formula & symmetry & case & method & density of states within about 0.4 eV of the Fermi energy [states/eV per atom] \\
\hline
InTeS & Cmcm & Sb substituting for Te, 1 in 12 & HSE & 0.126 \\